Crystal & Symmetry & System & Theory & Remark & Near-Fermi-level density of states (DOS, window half-width ≈ 0.4 eV) [states/eV per atom] \\
\hline
ytterbium ruthenium silicide YbRu$_{2}$Si$_{2}$ & I4/mmm, no. 139 & neutral vacant ruthenium site, 25-atom simulation cell & HISS & doubtful & 0.344 \\